Relaxed structures from a DFT study of a C vacancy near the interface of SiO2 on the polar faces of 4H-SiC (model 3)

They can include metastable forms and reference structures, such as a clean host or a free molecule. Learned potentials proposed many of the starting structures, and made any amorphous part.

A periodic cell (C181H16O124Si238, charge -1, net moment 1 μB), relaxed in HSE06:
559
Lattice="10.6704 11.089 0 -11.524 11.089 0 -0.2774 0.1456 26.3739" pbc="T T T"
C -3.965 3.815 0.645
C 4.106 4.487 0.648
C 3.306 7.491 0.599
C 7.574 11.939 0.64
C 3.688 15.617 0.595
C 2.827 18.609 0.596
C 0.015 0.107 0.693
C -5.606 9.685 0.687
C 5.468 9.676 0.697
C -0.41 11.163 0.742
C -3.5 11.906 0.665
C -6.513 12.63 0.738
C 4.582 12.643 0.684
C 1.512 13.291 0.745
C -1.416 14.141 0.748
C -4.411 14.874 0.719
C 1.952 2.195 0.791
C -0.979 3.017 0.764
C 1.153 5.226 0.774
C -1.804 5.98 0.809
C -4.793 6.748 0.76
C 6.305 6.733 0.841
C 0.332 8.18 0.799
C -2.593 8.992 0.832
C -8.718 10.429 0.832
C 2.38 10.425 0.804
C 0.706 16.328 0.762
C -0.095 19.24 0.773
Si -1.468 20.516 0.826
C -2.276 17.136 0.853
Si 4.144 10.905 1.249
Si 3.271 13.867 1.224
Si -2.254 4.254 1.328
Si 2.869 5.75 1.287
Si -6.101 7.973 1.299
Si -6.943 10.903 1.303
Si 9.309 12.341 1.28
Si -1.767 12.381 1.282
Si -4.803 13.131 1.333
Si 6.295 13.177 1.274
Si -7.826 13.843 1.292
Si 0.286 14.606 1.349
Si 5.416 16.105 1.291
Si 2.423 16.856 1.264
Si 0.715 3.499 1.367
Si -0.106 6.463 1.382
Si -3.073 7.218 1.362
Si 5.029 7.979 1.351
Si 2.036 8.665 1.361
C 8.31 9.093 1.353
Si -0.871 9.458 1.411
Si -3.931 10.205 1.365
Si -2.7 15.377 1.354
Si -5.692 16.088 1.351
Si -0.552 17.567 1.406
Si 1.561 19.769 1.392
Si 6.996 10.381 1.529
Si -3.547 18.351 1.518
Si -9.951 11.621 1.623
Si 1.182 11.648 1.612
C -2.248 4.225 3.22
C 2.901 5.744 3.198
C -3.082 7.215 3.241
C -6.093 7.955 3.198
C 5.096 8.011 3.245
C -3.936 10.168 3.24
C -6.948 10.891 3.213
C 4.118 10.902 3.161
C 9.211 12.252 3.207
C -1.801 12.362 3.204
C -4.806 13.11 3.219
C 6.278 13.174 3.161
C -7.816 13.844 3.203
C 3.283 13.865 3.152
C 0.315 14.582 3.239
C -2.673 15.309 3.245
C -5.671 16.063 3.237
C 5.426 16.089 3.183
C 2.458 16.825 3.177
C 0.722 3.473 3.253
C -0.095 6.456 3.263
C 2.057 8.665 3.253
C -0.916 9.425 3.287
C -0.513 17.519 3.28
C 1.61 19.752 3.271
C -1.349 20.437 3.295
C -9.942 11.611 3.415
C 1.178 11.634 3.404
C -3.488 18.216 3.366
Si 5.888 11.387 3.611
Si 2.448 3.998 3.846
Si -3.525 5.469 3.835
Si -4.379 8.434 3.846
Si -3.089 13.588 3.848
Si 7.993 13.571 3.822
Si -6.103 14.34 3.846
Si 4.994 14.365 3.802
Si 2.025 15.097 3.823
Si 4.153 17.316 3.822
Si 0.258 1.738 3.911
Si -0.541 4.728 3.865
Si 4.617 6.247 3.86
Si 1.617 6.948 3.873
Si -1.369 7.694 3.88
Si -7.368 9.17 3.865
Si 3.765 9.185 3.859
Si 0.778 9.885 3.937
Si 8.86 10.433 3.938
Si -2.219 10.65 3.871
Si -5.237 11.385 3.853
Si -8.213 12.126 3.896
Si 2.908 12.15 3.869
Si -0.121 12.879 3.905
Si -0.961 15.812 3.878
Si -3.952 16.521 3.906
Si 1.183 18.03 3.875
Si -1.772 18.759 3.907
Si 0.293 20.942 3.924
Si 6.903 8.469 3.98
C 5.915 11.339 5.621
C 2.456 3.996 5.745
C -3.521 5.468 5.73
C -4.377 8.424 5.74
C -5.229 11.375 5.746
C -3.087 13.585 5.747
C 8.013 13.589 5.721
C -6.089 14.333 5.741
C 5.016 14.336 5.702
C 2.036 15.084 5.729
C 4.161 17.3 5.722
C 0.309 1.773 5.789
C -0.528 4.735 5.757
C 4.59 6.21 5.751
C 1.613 6.949 5.766
C -1.376 7.691 5.769
C 6.733 8.391 5.837
C -7.359 9.166 5.76
C 3.746 9.164 5.753
C 0.767 9.895 5.813
C -2.228 10.64 5.764
C 8.882 10.621 5.816
C -8.208 12.124 5.78
C 2.912 12.129 5.756
C -0.103 12.867 5.786
C -0.952 15.812 5.772
C -3.95 16.527 5.789
C 1.186 18.03 5.77
C -1.799 18.754 5.81
C 0.335 20.976 5.821
Si -2.236 4.23 6.346
Si 4.201 10.885 6.332
Si 6.302 13.078 6.293
Si 5.439 16.063 6.337
Si 0.75 3.501 6.381
Si 2.886 5.716 6.38
Si -0.094 6.459 6.385
Si -3.09 7.194 6.359
Si -6.084 7.93 6.365
Si 5.017 7.925 6.392
Si 2.049 8.665 6.405
Si -0.949 9.409 6.406
Si -3.942 10.142 6.367
Si 7.167 10.13 6.377
Si -6.933 10.886 6.382
Si -9.925 11.623 6.403
Si 1.194 11.635 6.395
Si -1.807 12.362 6.384
Si 9.281 12.353 6.385
Si -4.803 13.101 6.356
Si -7.792 13.852 6.375
Si 3.319 13.857 6.355
Si 0.335 14.593 6.386
Si -2.656 15.31 6.38
Si -5.663 16.058 6.375
Si 2.463 16.804 6.371
Si -0.518 17.538 6.404
Si -3.502 18.255 6.41
Si 1.611 19.751 6.408
Si -1.369 20.478 6.429
C -2.226 4.238 8.229
C -3.082 7.196 8.243
C 4.178 10.886 8.233
C -4.803 13.099 8.238
C 6.294 13.087 8.197
C 3.31 13.853 8.239
C 5.437 16.065 8.224
C 0.759 3.504 8.273
C 2.881 5.717 8.271
C -0.089 6.469 8.276
C -6.086 7.925 8.255
C 5.005 7.925 8.278
C 2.039 8.668 8.296
C -0.948 9.413 8.297
C -3.939 10.133 8.254
C 7.154 10.135 8.268
C -6.937 10.884 8.264
C -9.924 11.634 8.3
C 1.185 11.636 8.291
C -1.803 12.359 8.26
C 9.287 12.362 8.262
C -7.795 13.853 8.256
C 0.34 14.592 8.277
C -2.646 15.322 8.258
C -5.666 16.064 8.257
C 2.46 16.804 8.263
C -0.509 17.549 8.295
C -3.503 18.273 8.286
C 1.609 19.754 8.301
C -1.374 20.494 8.322
Si 4.582 12.615 8.849
Si -4.366 14.833 8.842
Si 6.728 14.825 8.81
Si 2.036 2.273 8.917
Si -0.952 2.993 8.869
Si 4.148 4.48 8.894
Si 1.179 5.23 8.909
Si -1.797 5.97 8.87
Si -4.787 6.703 8.855
Si 6.308 6.704 8.88
Si 3.305 7.431 8.927
Si 0.333 8.19 8.939
Si -2.651 8.907 8.911
Si -5.652 9.65 8.876
Si 5.447 9.651 8.883
Si -8.643 10.393 8.912
Si 2.469 10.397 8.899
Si -0.528 11.138 8.924
Si 10.559 11.136 8.932
Si -3.512 11.863 8.858
Si 7.58 11.862 8.855
Si -6.522 12.618 8.869
Si 1.62 13.363 8.912
Si -1.371 14.081 8.879
Si 3.728 15.569 8.876
Si 0.76 16.318 8.915
Si -2.216 17.055 8.898
Si 2.881 18.52 8.916
Si -3.079 19.995 8.927
Si -0.094 19.273 8.954
C -0.949 2.987 10.748
C -3.936 3.745 10.678
C -4.778 6.709 10.732
C -3.519 11.852 10.729
C 7.575 11.854 10.729
C 4.568 12.617 10.738
C -4.361 14.838 10.703
C 4.141 4.484 10.784
C 1.174 5.237 10.809
C -1.778 5.978 10.756
C 3.295 7.427 10.836
C -2.64 8.898 10.824
C -5.655 9.645 10.759
C 5.441 9.645 10.769
C -8.646 10.401 10.806
C 2.459 10.403 10.8
C -0.539 11.149 10.835
C 10.553 11.149 10.843
C -6.532 12.619 10.751
C -9.481 13.373 10.825
C 1.62 13.373 10.821
C -1.372 14.074 10.757
C 3.718 15.572 10.77
C 0.752 16.325 10.813
C -2.202 17.064 10.779
C -5.208 17.798 10.754
C 2.872 18.517 10.826
C -3.07 19.988 10.841
C 0.337 8.207 10.861
C -0.089 19.292 10.873
Si -2.218 4.241 11.293
Si -5.223 4.979 11.285
Si -4.803 13.104 11.272
Si 6.294 13.104 11.266
Si -2.641 15.329 11.312
Si -5.652 16.069 11.303
Si 0.736 3.512 11.404
Si -3.074 7.153 11.422
Si -6.073 7.914 11.375
Si 5.021 7.915 11.388
Si -3.942 10.132 11.372
Si 7.153 10.135 11.382
Si -6.93 10.886 11.377
Si 4.173 10.889 11.382
Si -9.921 11.644 11.433
Si 1.182 11.645 11.428
Si -1.856 12.376 11.421
Si 9.237 12.378 11.42
Si 0.314 14.601 11.408
Si -3.501 18.241 11.438
Si 2.868 5.699 11.474
Si -0.087 6.475 11.455
Si -9.047 8.693 11.487
Si 2.05 8.696 11.486
Si -0.948 9.434 11.506
Si -7.766 13.863 11.464
Si 3.337 13.863 11.455
Si 2.447 16.787 11.466
Si -0.511 17.561 11.467
Si -1.376 20.523 11.516
C -2.19 4.258 13.116
C -5.242 4.989 13.1
C -4.809 13.084 13.08
C 6.286 13.088 13.075
C -2.615 15.343 13.134
C -5.67 16.076 13.116
C -6.068 7.884 13.247
C -3.957 10.109 13.244
C 0.707 3.523 13.284
C -3.071 7.107 13.348
C 5.027 7.883 13.261
C 7.139 10.112 13.257
C -6.913 10.882 13.257
C 4.19 10.888 13.267
C -9.92 11.682 13.316
C 1.178 11.684 13.312
C -1.914 12.393 13.345
C 9.18 12.395 13.347
C 0.281 14.614 13.288
C 2.862 5.68 13.434
C -0.061 6.493 13.376
C -9.015 8.727 13.421
C 2.081 8.729 13.425
C -7.73 13.873 13.441
C 3.369 13.875 13.437
C 2.437 16.77 13.425
C -0.489 17.579 13.386
C -3.498 18.194 13.364
C -0.946 9.465 13.469
C -1.37 20.553 13.479
Si -5.207 11.418 13.744
Si 0.236 1.801 13.832
Si -2.818 2.66 13.839
Si -4.357 8.353 13.823
Si 6.74 8.354 13.835
Si 5.898 11.427 13.763
Si -0.19 12.892 13.832
Si -3.245 13.743 13.847
Si 4.206 17.233 13.84
Si -0.586 4.766 13.877
Si -3.563 5.266 13.857
Si 4.632 6.14 13.855
Si -7.24 9.163 13.947
Si -8.165 12.116 13.905
Si 2.932 12.118 13.905
Si -5.877 14.388 13.874
Si 5.221 14.394 13.867
Si -1.012 15.856 13.895
Si -3.99 16.352 13.871
Si 2.387 3.917 14.03
Si 1.65 7.004 14.035
Si -1.385 7.687 14.001
Si 3.857 9.167 13.955
Si -2.325 10.667 13.984
Si 8.775 10.666 13.992
Si 1.963 15.009 14.026
Si 1.223 18.092 14.026
Si -1.811 18.776 14.012
Si -10.289 9.999 14.063
Si 0.804 10.001 14.057
C -3.938 3.735 15.08
C -4.366 14.814 15.09
O 0.086 1.877 15.443
O -4.385 8.259 15.448
O -5.108 11.624 15.358
O 6.026 11.658 15.377
O -0.345 12.982 15.444
O -0.888 4.845 15.509
O 4.856 5.937 15.465
O -6.246 5.953 15.451
H -1.408 7.658 15.483
O 6.711 8.257 15.459
O -8.102 11.944 15.527
O 2.989 11.94 15.528
O -1.32 15.941 15.53
H -1.829 18.747 15.494
O -6.864 9.141 15.577
O 4.234 9.149 15.586
O -2.654 10.698 15.617
O 8.455 10.688 15.627
O 2.046 3.642 15.662
O 1.777 7.21 15.674
O -10.075 10.255 15.708
O 1.003 10.261 15.702
O 1.624 14.739 15.659
O 1.338 18.306 15.661
H -3.936 3.731 16.165
H -4.364 14.805 16.174
Si -4.012 11.111 16.421
Si 7.108 11.111 16.445
Si 1.008 2.659 16.505
Si -5.541 8.747 16.47
Si 5.555 8.747 16.478
Si 0.583 13.761 16.504
Si -9.122 11.273 16.584
Si 1.958 11.276 16.579
Si 4.275 17.15 17.043
Si -0.578 4.903 17.092
Si 4.719 6.046 17.059
Si -1.005 16 17.115
Si 1.873 6.771 17.23
Si 1.435 17.882 17.217
O -4.794 9.951 17.259
O 6.298 9.955 17.262
O -9.824 12.549 17.321
O 1.268 12.557 17.316
O -3.695 12.335 17.402
O 0.002 3.446 17.497
O 0.6 5.884 17.493
O 3.187 5.886 17.484
O -5.875 7.536 17.484
O 5.221 7.532 17.488
O 7.48 12.288 17.467
O -0.409 14.547 17.509
O 0.165 16.996 17.501
O 2.744 16.995 17.469
O -8.357 10.567 17.805
O 2.698 10.56 17.808
O -6.001 15.946 17.778
O 5.052 15.949 17.758
O -1.761 5.524 18.015
O -2.171 16.595 18.076
O 1.839 7.854 18.433
O 1.411 18.98 18.401
Si -3.943 12.755 18.918
Si 7.155 12.785 18.947
O -4.446 14.288 19.029
O 6.565 14.284 18.961
Si -5.761 15.221 19.2
Si 5.267 15.214 19.175
Si -1.461 6.304 19.433
O -0.573 7.677 19.429
Si -8.481 10.57 19.418
Si 2.559 10.579 19.42
O -0.985 18.785 19.423
Si -1.888 17.423 19.474
O -7.019 14.308 19.648
O 4.003 14.309 19.625
Si 0.927 8.236 19.732
O -5.042 11.809 19.651
O 6.088 11.806 19.683
O -2.526 12.552 19.67
Si 0.514 19.351 19.712
O 1.153 9.85 19.833
O -9.903 9.87 19.83
O 8.54 12.788 19.779
O -7.231 9.653 19.911
O 3.822 9.692 19.919
O -2.914 6.708 19.992
O 2.588 12.081 20.047
O -3.341 17.873 19.986
O -8.417 12.065 20.052
O -0.662 5.217 20.344
O -5.124 5.258 20.285
O -5.501 16.373 20.296
O 5.88 7.95 20.438
O -5.193 7.902 20.533
O -1.141 16.385 20.473
Si -4.751 17.732 20.747
Si -4.316 6.567 20.77
Si -7.655 13.309 20.766
Si 3.37 13.32 20.753
Si -6.288 8.982 21.041
Si 4.784 8.994 21.012
O 1.382 7.66 21.19
O 0.976 18.756 21.155
Si -5.228 11.746 21.271
Si 5.826 11.748 21.294
Si -2.391 12.649 21.27
Si 8.582 12.894 21.387
O -1.759 14.064 21.608
O -5.475 10.214 21.731
O 5.578 10.213 21.74
O -6.475 12.678 21.682
O 4.551 12.67 21.651
O -8.601 14.167 21.745
O 2.43 14.198 21.731
O -1.752 3.314 21.822
Si -0.742 4.569 21.819
Si -1.178 15.53 21.84
O -1.45 11.52 21.919
O -3.882 12.402 21.892
O 3.848 8.138 21.997
O 9.682 11.904 21.996
O 7.133 12.425 21.963
O 2.791 5.713 22.104
O -7.259 8.201 22.056
O 2.418 16.85 22.098
O -3.981 6.332 22.339
Si 2.51 7.298 22.302
O -4.464 17.584 22.331
Si 2.073 18.424 22.3
O 0.684 4.161 22.425
O 0.266 15.422 22.532
Si 2.285 4.268 22.628
Si 1.877 15.422 22.634
O -1.405 5.69 22.764
O -2.207 16.214 22.846
O 8.841 9.716 23.129
O -2.254 9.485 23.291
Si -2.842 5.962 23.414
Si -1.608 10.962 23.418
Si 9.528 11.158 23.416
Si -3.385 17.11 23.427
O 1.599 18.747 23.85
O 2.141 7.62 23.881
O -0.151 11.088 24.1
O -11.182 11.253 24.053
O -2.645 18.374 24.073
O 2.671 4.179 24.21
O 2.325 15.319 24.198
O -3.215 4.76 24.395
O -2.623 7.2 24.402
O -2.586 11.793 24.383
O 8.558 11.935 24.449
Si -3.061 19.882 24.422
Si -3.061 8.721 24.462
O -4.665 8.794 24.502
O 4.898 15.372 24.585
O -4.097 16.304 24.614
O 4.274 8.909 24.657
O -7.162 9.188 24.706
O 5.959 11.075 24.655
O -5.247 11.272 24.713
O 6.567 13.492 24.652
O -4.141 13.67 24.685
O -6.328 14.98 24.696
O 4.137 6.289 24.787
O 3.639 17.568 24.77
O 6.895 8.737 24.858
Si 3.894 4.726 25.149
Si 3.309 7.667 25.066
Si -7.942 7.799 25.065
Si 3.51 15.983 25.108
Si -5.753 9.795 25.206
Si 7.123 12.092 25.173
Si -3.94 12.152 25.181
Si -4.808 15.01 25.249
Si 6.344 14.979 25.166
Si 5.583 9.627 25.274
Si -10.691 11.584 25.544
O -2.128 20.479 25.547
Si 0.374 11.504 25.56
O 1.415 2.039 25.746
O 0.924 13.07 25.719
O -2.528 9.382 25.822
O -9.38 10.598 25.795
O 1.713 10.555 25.77
H -1.217 3.165 26.04
H 0.828 5.354 26.05
H -5.045 6.9 26.04
H -6.798 12.77 26.015
H 4.312 12.766 25.96
H -1.662 14.312 26.025
H 0.364 16.469 26.039
H -2.052 6.14 26.094
H 6.128 6.879 26.127
H 0.052 8.33 26.076
H -2.554 17.327 26.136
H -0.224 19.225 26.071
